First-principles data

At the r2SCAN-D4//ωB97X-D3(BJ) level, gaseous Ir(CNMe) (name: (methyl isocyanide)iridium) (remark: not checked against measurements) shows a VIE of 7.44 eV and an AIE of 7.47 eV. According to B2GP-PLYP-D3(BJ)//ωB97X-D3(BJ), gaseous CoCl(NH2) (name: amidochlorocobalt) (remark: not checked against measurements; an electronic state is unsure) has a VIE of 9.46 eV. At the B2GP-PLYP-D3(BJ)//ωB97X-D3(BJ) level, gaseous PbH2 (name: lead dihydride) (remark: not checked against measurements) shows a VIE of 9.01 eV, an AIE (cation is a loosely bound fragment complex) of 6.58 eV, an electron affinity at the fixed neutral geometry of 0.94 eV, an adiabatic electron affinity of 0.97 eV and a vertical electron detachment energy of the anion of 0.97 eV. According to PBE0-D3(BJ)//ωB97X-D3(BJ), gaseous LuBr2 (name: lutetium dibromide) (remark: not checked against measurements) has a VIE of 7.07 eV, an AIE of 6.91 eV, an electron affinity at the fixed neutral geometry of 1.55 eV, an adiabatic electron affinity of 1.71 eV and a vertical electron detachment energy of the anion of 1.81 eV. According to B2GP-PLYP-D3(BJ)//ωB97X-D3(BJ), gaseous OEt (name: ethoxyl radical) (remark: not checked against measurements; a structure keeps a stray imaginary mode) has a VIE of 10.41 eV, an adiabatic IP (cation undergoes rearrangement) of 6.29 eV and an electron affinity at the fixed neutral geometry of 1.46 eV. At the ωB97M-V//ωB97X-D3(BJ) level, gaseous CuCp(OH) (name: (cyclopentadienyl)(hydroxo)copper) (remark: not checked against measurements) shows a VIE of 8.47 eV and an AIE of 8.24 eV. At the r2SCAN-D4//ωB97X-D3(BJ) level, gaseous NHiPr (name: isopropylaminyl radical) (remark: not checked against measurements) shows a VIE of 9.79 eV, an adiabatic IP (cation undergoes rearrangement) of 4.91 eV, an electron affinity at the fixed neutral geometry of 0.45 eV and a vertical electron detachment energy of the anion of 0.66 eV. At the PBE0-D3(BJ)//ωB97X-D3(BJ) level, gaseous BCl2(NEtMe) (name: dichloro(ethylmethylamino)borane) shows a VIE of 9.25 eV. According to B2GP-PLYP-D3(BJ)//ωB97X-D3(BJ), gaseous Pt(allyl)2 (name: bis(allyl)platinum) (remark: not checked against measurements) has a VIE of 7.89 eV and an AIE of 7.47 eV. According to ωB97M-V//ωB97X-D3(BJ), gaseous Ru(chd)(CO) (name: carbonyl(1,3-cyclohexadiene)ruthenium) (remark: not checked against measurements) has a VIE of 7.34 eV, an AIE of 6.58 eV, an electron affinity at the fixed neutral geometry of 0.46 eV, an adiabatic electron affinity of 0.72 eV and a vertical electron detachment energy of the anion of 0.86 eV. According to ωB97M-V//ωB97X-D3(BJ), gaseous CrI2 (name: chromium diiodide) (remark: not checked against measurements; spin-contaminated) has a VIE of 9.11 eV. At the ωB97M-V//ωB97X-D3(BJ) level, gaseous WF4 (name: tungsten tetrafluoride) (remark: not checked against measurements) shows a VIE of 10.10 eV, an AIE of 9.06 eV, an electron affinity at the fixed neutral geometry of 1.40 eV and an adiabatic electron affinity of 2.03 eV.